First-principles data

Calculations on LuAuAl (P-62m) with r²SCAN yield a lattice constant a of 7.115 Å and a lattice constant c of 4.064 Å.
Calculations on gaseous LaCl2(SMe) (name: dichloro(methanethiolato)lanthanum) with ωB97X-D3(BJ) yield a shortest La-Cl distance (center to ligand) of 2.601 Å, a longest La-Cl distance (center to ligand) of 2.619 Å, a La-S distance of 2.645 Å, a Cl-La-Cl angle of 121 degrees, a smallest Cl-La-S angle of 118 degrees and a largest Cl-La-S angle of 121 degrees.
Calculations on a freestanding (201)-oriented antipolar Pbca HfO2 thin film with a thickness of 7 cation layers (hkl relative to a 10.0 Å × 5.2 Å × 5.0 Å cell, unpassivated) with one-shot HSE06 on r2SCAN+rVV10 orbitals and geometries (remark: not checked against measurements; the k-mesh can miss a band edge) yield an ionisation energy (mean of both faces) of 6.84 eV, an electron affinity (mean of both faces) of 1.52 eV and a computed band gap (counting any surface states) of 5.31 eV.
With LAK on r2SCAN geometries, we obtain for an In atom (neighbours O at 2.02, 2.08, 2.09, 2.11 and 2.20 Å; nearest metal In at 3.08 Å; 5.28 Å from the defect) at an O vacancy (charge +1; the missing O was bonded to 2 In and 2 Ga; nearest metals Ga at 1.8 Å, In at 2.5 Å, Ga at 2.6 Å, In at 2.8 Å and Ga at 3.4 Å) in amorphous In-Ga-O with In:Ga = 2:1 (remark: not checked against measurements; a learned potential made the glass; it may ionize in a larger cell; the isotropic part lacks core polarization; this form is never the stable one in HSE06) an isotropic ¹¹⁵In hyperfine coupling of 116 MHz, a principal ¹¹⁵In hyperfine value (smallest in size) of 111 MHz, a principal ¹¹⁵In hyperfine value (middle in size) of 112 MHz and a principal ¹¹⁵In hyperfine value (largest in size) of 126 MHz.